DFT results

Compound, Symmetry, Functional, Result
Y2ScHfP4, P2/m, r2SCAN, dNN(Hf–P) 2.65 angstrom; dNN(Sc–P) 2.68 angstrom; dNN(Y–P) 2.79 angstrom
RbAgSrI4, P21/m, r2SCAN+rVV10, dNN(Ag–I) 2.77 angstrom; dNN(Sr–I) 3.25 angstrom; dNN(Rb–I) 3.51 angstrom
AlCr4Te8, F-43m, r2SCAN+rVV10, dNN(Al–Te) 2.62 angstrom; dNN(Cr–Te) 2.69 angstrom
C2H10Cl2N2O, P21/c, r2SCAN+rVV10, dNN(H–O) 0.98 angstrom; dNN(H–N) 1.04 angstrom; dNN(C–H) 1.09 angstrom; dNN(H–Cl) 1.95 angstrom
Ba2Pd2Bi, Immm, r2SCAN+rVV10, NN Pd–Pd separation 2.76 angstrom; dNN(Pd–Bi) 2.95 angstrom; dNN(Ba–Pd) 3.28 angstrom
Hf2TiNi2Pd2As4, Pm, r2SCAN, dNN(Ni–As) 2.37 angstrom; dNN(Pd–As) 2.44 angstrom; dNN(Hf–As) 2.59 angstrom; dNN(Ti–As) 2.64 angstrom
Au2SbSe, Cm, r2SCAN, dNN(Au–Se) 2.57 angstrom; dNN(Au–Sb) 2.64 angstrom; dNN(Sb–Se) 2.64 angstrom
NiRh6Ga, C2/m, r2SCAN, NN Rh–Rh separation 2.63 angstrom; dNN(Ni–Rh) 2.64 angstrom; dNN(Rh–Ga) 2.66 angstrom
Ac2AsBr2, R-3m, r2SCAN+rVV10, dNN(Ac–As) 3.12 angstrom; dNN(Ac–Br) 3.20 angstrom
Hf4Zn2Al5, P2/m, r2SCAN, NN Zn–Zn separation 2.53 angstrom; dNN(Zn–Al) 2.64 angstrom; NN Al–Al separation 2.72 angstrom; dNN(Hf–Zn) 2.83 angstrom
Ba8Au3N, C222, r2SCAN, dNN(Ba–N) 2.81 angstrom; dNN(Ba–Au) 3.24 angstrom
Ba4HfAs4, P42/nmc, r2SCAN+rVV10, dNN(Hf–As) 2.58 angstrom; dNN(Ba–As) 3.32 angstrom